According to HSE06, a neutral V_Bi center in KBa2BiO (No. 123) (40-atom cell, from the pure elements) (remark: doubtful: it includes the strain energy of another functional's geometry) has a formation enthalpy of 3.7 eV.
At the PET-OMat-S (machine-learned potential) level, the (110) surface plane of MgNi2H3 (No. 64) (9.9 Å film) shows a γ_surf of 0.8 J/m².
At the r²SCAN level, ordered Sn1.5SiGe0.5N4 (No. 8) shows an orientationally averaged effective hole mass (harmonic average) of 0.707 m_0, a modulus of rigidity (Hill average) of 120.8 GPa, an E_Hill of 307.5 GPa, a formation energy referenced to the Imm2 phases of Sn3Ge3N8 and Sn3Si3N8 of 15.95 meV per atom, an isotropic Poisson ratio (VRH) of 0.273 and an empirically predicted hardness HV of 18.23 GPa.
At the r²SCAN level, Cr substituting for Mn (site 1 of 3) in MnGa (R-3m) (1 in 13) (remark: doubtful) shows a ΔE_sub of -0.4 eV.
At the r²SCAN level, Li2CaZrAs4 (No. 99) shows an a of 3.797 Å and a unit-cell edge length c of 10.59 Å.
At the PBEsol level, a Sn_Sb center (site 4 of 4) in Ga5AlAs2Sb4 (No. 25) (1 in 8) (remark: doubtful) shows a ΔE_sub of 0.7 eV.
According to PBEsol, the (100) surface of Ba2SrGe6 (Immm) (7.0 Å film) has a γ_surf of 0.7 J/m².
According to r²SCAN, a neutral V_Fe center (site 3 of 6) in MnFe14Ge (No. 65) (32-atom cell) has an avg. 1NN radial relaxation around the defect (+ outward, − inward) of -0.114 Å and a maximum change in position of a host atom of 0.159 Å.
According to PBEsol, Al2SiO5 (Pnnm) has a formation energy of -3.0 eV atom⁻¹. As measured, it has a formation enthalpy of -2589.7 kJ/mol (andalusite, 298 K).
At the PBEsol level, LaAl2SnSi (Cmcm) shows an average distance between Sn and its 5 nearest neighbours of 2.754 Å.
According to PBEsol, a Re_Zn center in zinc aluminate spinel (No. 227) (1 in 8) (remark: doubtful: a missing or small moment may come from starting with too little spin, or none) has a net spin magnetisation per cell of 0.924 μB and a largest local magnetic moment (spin contribution) of 0.609 μB.
According to r²SCAN, the (10-10) surface of Rh2Pd7 (P-31m) (4.1 Å film) has a WF of 4.5 eV.
According to PBEsol, TaVN (No. 156) has a c13 of 176.9 GPa, a c33 of 457.8 GPa, a c44 of 115.8 GPa, an isotropic Poisson ratio (VRH) of 0.277, a polycrystalline longitudinal elastic wave velocity vl of 6.266 km s⁻¹ and a transverse sound velocity vt of the polycrystalline aggregate of 3.481 km s⁻¹.
According to TM, Sn3P2Se6 (P-3) has a formation energy of -0.2 eV atom⁻¹.
At the r2SCAN+D3(BJ)-ATM level, the (010) surface of Ag2InSe2S (Cc) (18.7 Å film) (remark: doubtful: it includes the strain energy of another functional's geometry) shows a γ_surf of 0.5 J/m².
According to PBEsol, a neutral N_P center in In5NP4 (No. 82) (30-atom cell, from the pure elements) has a formation enthalpy of 1.1 eV.
At the PET-OMAD-S (machine-learned potential) level, Zn substituting for Al (4-fold site) in Sr2Pt4CuAl3 (P-4m2) (1 in 12) shows a ΔE_sub of 0.6 eV.
At the HISS level, a Ta_Y center in Y2Pd6P3 (No. 157) (1 in 6) shows a DOS within ~0.4 eV of EF of 0.342 states/eV per atom.
At the rev-vdW-DF2 level, a sheet of VTe2 (R3m) (1 layer) shows an EA of 5.1 eV.
According to r²SCAN, a Cu_Ni center (site 1 of 4) in MgSc3Ni8 (No. 8) (1 in 24) has a ΔE_sub of 0.3 eV.
According to r²SCAN, a neutral V_Ru center (next to 6 Ru, 7 Sc and 1 Ti) in Sc5TiRu6 (No. 65) (36-atom cell) has a DOS within ~0.4 eV of EF of 0.709 states/eV per atom.
According to r²SCAN, Pd8Sn (I4/mmm) has a formation energy of -0.2 eV atom⁻¹.
According to SCAN+rVV10, In4CdGa11Se12S4 (No. 160) has a calculated maximum gap around the Fermi energy of 0.785 eV and a calculated E_gap (HOMO-LUMO) of 0.000 eV.
According to OFR2, the (110) surface plane of ordered Rb0.5K0.5Cl (No. 225) (8.1 Å film) has a valence band maximum below the vacuum level of 5.4 eV.
According to HSE06+D3, YFBr2 (No. 194) has an a of 3.960 Å, a unit-cell edge length c of 14.36 Å, a crystal density of 4.560 g cm⁻³, an average distance from each atom to its closest neighbor of 2.635 Å and an average layer spacing d_avg of 7.180 Å.
According to PBEsol, a neutral Y_Ir center in Y3Ir2Ga9 (No. 12) (28-atom cell, from the pure elements) has a formation enthalpy of 2.0 eV.
At the r2SCAN+SOC level, a neutral Hf_V center (site 2 of 3) in HfNb2V3N6 (No. 156) (48-atom cell) (remark: doubtful: the average over energy may be far from the value at the Fermi level itself, and can even change the other way) shows a DOS within ~0.4 eV of EF of 0.348 states/eV per atom.
According to PBEsol, the (100) surface plane of TeSO4 (No. 46) (9.9 Å film) has a valence band maximum below the vacuum level of 6.3 eV.
At the r²SCAN level, a nanosheet of ScTeI shows an a of 4.112 Å, a unit-cell parameter b of 5.834 Å and a thickness excluding van der Waals radii of 6.359 Å.
At the SCAN+rVV10 level, a neutral V_Se center in Zn7S5Se2 (No. 44) (28-atom cell, from the pure elements) (remark: doubtful: it includes the strain energy of another functional's geometry) shows a formation enthalpy of 4.2 eV.
At the SOGGA level, a Br_O center in nickelous oxide (NiO) (No. 225) (1 in 16) (remark: not the ground state) shows a net spin magnetisation per cell of 23.06 μB and a largest local magnetic moment (spin contribution) of 1.464 μB.
At the PBEsol level, the (110) surface plane of Hf2MnRh (No. 123) (11.2 Å film) shows a DOS within ~0.2 eV of EF of 0.688 states/eV per atom, a spin polarisation near the Fermi level of -47.41 % and a largest local magnetic moment (spin contribution) of 2.170 μB.